Computed values

rhombohedral TaNbMoP3 [R3, rhombohedral] by SevenNet-0 (machine-learned potential) → elastic stiffness coefficient c44 94.88 GPa, Voigt-Reuss-Hill Poisson ratio ν_VRH 0.328, longitudinal wave velocity of the polycrystalline aggregate 5.855 km/s, aggregate shear-wave velocity V_S 2.961 km/s, elastic-constant Debye temperature T_D 396.1 K